Crystal, Space group, Case, Method, Length of the most stretched Co–N bond at 0% tensile strain [Å], Length of the most stretched Co–N bond at 1% tensile strain [Å], Length of the most stretched Co–N bond at 2.5% tensile strain [Å], Length of the most stretched Co–N bond at 5% tensile strain [Å], Length of the most stretched Co–N bond at 7.5% tensile strain [Å], Length of the most stretched Co–N bond at 10% tensile strain [Å]
TiN, Fm-3m, "ordered alloy with Co on 1 of 8 Ti sites, neutral Ti7CoN8 cell of symmetry Fm-3m, in tension along [100], other stresses relaxed", r2SCAN meta-GGA, 2.159, 2.185, 2.226, 2.295, 2.365, 2.436